HISS run on interstitial hydrogen in amorphous InGaZnO4 quenched at 270 K/ps, site-averaged value (remark: a learned potential made the glass; not checked against measurements; some of its traps are shallow in r2SCAN, and may ionise in a larger cell) finished: relative energy of OH beside two trapped electrons with respect to the hydride (q = -1) = -0.37 eV